Calculations on a neutral missing F atom (next to 1 V) in Rb2VF4 in I4/mmm (28-atom supercell) with r²SCAN yield a net spin moment of the cell of 1 μB and a largest spin moment on one atom of 2.512 μB.

With PET-MAD-S 1.6 (machine-learned potential), we obtain for La3SnSb2 in Immm a lowest optical phonon at the zone centre (negative if imaginary) of 58.11 cm⁻¹.

With LDA (VWN), we obtain for IrRh in Pmmn (remark: doubtful) a mean Fermi velocity of 4.562 10⁵ m/s.

Calculations on a neutral K vacancy in KH in Fm-3m (32-atom cell) with r²SCAN yield a net spin moment of the cell of 0.999 μB and a largest spin moment on one atom of 0.052 μB.

Calculations on YCuSTe in P21/c with PBEsol yield a transverse speed of sound in a polycrystal of 2.366 km/s and an elastic Debye temperature of 286.1 K.

Calculations on an As dopant on a Ge site (site 8 of 8) in Sn3Ge8Si in Cm (1/24 substitution) with PET-OMat-S+D3(BJ) (machine-learned potential) yield a substitution energy of 0.24 eV.

With r²SCAN, we obtain for the KTlO(0 1 0) surface in C2/m (3.6 Å thick) a surface energy of 0.35 J/m2.

With PBEsol, we obtain for a Mg dopant on an In site (site 1 of 4) in CaY2In9 in P4/mmm (1/18 substitution) a density of states within about 0.4 eV of the Fermi level of 0.421 states/eV per atom.

With PET-OMAD-S (machine-learned potential), we obtain for the Ti2Rh3(0 0 1) surface in I4/mmm (7.5 Å thick) a surface energy of 1.70 J/m2.

With r²SCAN, we obtain for the (110) surface of ScTe in P4/nmm (14.1 Å film) a surface energy of 0.39 J/m2.

Calculations on Zn2Sn2AsSb3 in C2 with PBEsol yield a calculated band gap of 0.00 eV.

Calculations on A15 Nb3In with MS2 yield a density of states within about 0.4 eV of the Fermi level of 1.287 states/eV per atom.